{"compound": "(100)-oriented orthorhombic V4O9 surface", "space_group": "Pnma, No. 62", "system": "O termination above V, O and O", "method": "DFT-r2SCAN", "surface energy σ [J/m2]": 0.4}
{"compound": "(0001)-oriented rhombohedral K2SrNb6Cl18 surface", "space_group": "R-3, No. 148", "system": "a half layer of Sr termination above KCl3", "method": "DFT-r2SCAN", "surface energy σ [J/m2]": 0.2}
{"compound": "(011)-oriented monoclinic Ba2CrO4 surface", "space_group": "P21/c, No. 14", "system": "O termination above O and Ba", "method": "r2SCAN+U", "surface energy σ [J/m2]": 0.7}
{"compound": "(102)-oriented tetragonal CdZnTe2 surface", "space_group": "I-42d, No. 122", "system": "Te termination above Cd2Zn2Te2", "method": "r2SCAN+rVV10", "surface energy σ [J/m2]": 0.4}
{"compound": "(001)-oriented tetragonal NbSiAs surface", "space_group": "P4/nmm, No. 129", "system": "As termination above Nb", "method": "DFT-r2SCAN", "surface energy σ [J/m2]": 0.9}
{"compound": "SrBi2Se4", "space_group": "R-3m", "system": "(0001) surface, ending in Se over Bi", "method": "r2SCAN+rVV10", "surface energy σ [J/m2]": 0.1}
{"compound": "(0001)-oriented rhombohedral Bi3Se4 surface", "space_group": "R-3m, No. 166", "system": "Se termination above Bi", "method": "r2SCAN+rVV10", "surface energy σ [J/m2]": 0.1}
{"compound": "(101)-oriented tetragonal FePd2 surface", "space_group": "I4/mmm, No. 139", "system": "a half layer of Fe termination above Pd", "method": "DFT-r2SCAN", "surface energy σ [J/m2]": 1.9}